formula	system	method	shortest hydrogen bond (O-H···O, from the adsorbate's H to the acceptor) [Å]	largest change in C-H bond length on adsorption [Å]	largest change in O-H bond length on adsorption [Å]	largest change in C-O bond length on adsorption [Å]
MeOH adsorbed on α-cristobalite SiO2(101) with 4.9 Si-H per nm²	molecular adsorption, coverage 0.61 nm⁻²	r2SCAN+rVV10	2.23	0.007	0.003	0.000